compound, symmetry, system, theory, result
MgHg3Se4, P-43m, "(210) surface, ending in Hg (out of MgHg) over half a plane of Se, half a plane of Hg and 2 Se, from the bulk band edges", r2SCAN+rVV10, electron affinity (EA) 5.36 eV
wolframite InTaO4(0 1 0) surface, P2/c, "top layer 2 O, then In", r2SCAN meta-GGA, unoccupied surface-state position below the conduction band edge 0.53 eV; mean tensile surface stress (τ11 + τ22)/2 1.8 N/m
Ag2BeGeSe4, I-4, "Ag vacancy, site 2a at 0 0 0, in the growth that favours it most", r2SCAN with HSE06 band edges, formation energy at the VBM for charge state 0 0.84 eV; formation energy at the VBM for charge state -1 0.90 eV
rock-salt SrSe, Fm-3m, interstitial H, r2SCAN+rVV10 with HSE06 band edges, emission FWHM at 300 K for electron capture in charge state 0 0.48 eV
NpGeBr6, C2/m, -, r2SCAN+rVV10, computed band gap 1.14 eV
NdAuAl, Pnma, "(100) surface, ending in Nd over Al", r2SCAN meta-GGA, mean tensile surface stress (τ11 + τ22)/2 0.6 N/m
Mg4TeSe3, R3m, "(11-20) surface, ending in Mg4TeSe3 over Mg4TeSe3, from the bulk band edges", r2SCAN+rVV10, IP 5.61 eV
monoclinic Pt3Si(1 1 0) surface, -, "top layer Pt2Si, then Pt", r2SCAN meta-GGA, specific surface energy 1.60 J m-2
Ti4C3N, R-3m, "neutral Ti vacancy, site 6c at 0 0 0.12, Ti-rich", r2SCAN meta-GGA, formation energy without structural relaxation 7.26 eV; Δμ_tot 0.0 μ_B
HfZr2Si2(1 1 0) surface, P4/mbm, "top layer a half layer of Hf, then Zr", r2SCAN meta-GGA, mean tensile surface stress (τ11 + τ22)/2 1.2 N/m
Be2SnSiAs4, I-4, -, r2SCAN with HSE06 band edges, Fermi-level limit for hole doping measured upward from the top of the valence band -0.39 eV; n-type doping limit below the CBM 0.10 eV
6H-ZnS, -, "point defect S_Zn, 2a site at (0, 0, 0)", DD-RSH-CAM, free-to-bound emission linewidth at 300 K (hole capture in charge state -1) 0.61 eV
InSbS3, Pnma, vanadium substitutional on In, r2SCAN+rVV10 with HSE06 band edges, unpaired electron number in the q = +2 state 0.00; unpaired electron number in the q = +1 state 1; unpaired electron number in the q = 0 state 2; unpaired electron number in the q = -1 state 3
V3Sn(1 0 0) surface, Pm-3n, "top layer a half layer of V, then V2Sn", r2SCAN meta-GGA, specific surface energy 1.94 J m-2
Sn(O1−xSx)2 (x = 0.0595), P4_2/mnm, disordered solid solution, HSE06 hybrid DFT, computed fundamental gap including spin–orbit effects 1.70 eV
rhombohedral B4C(0001) surface, -, "top layer 3 B, then C, from the bulk band edges", r2SCAN meta-GGA, electron affinity (EA) 3.79 eV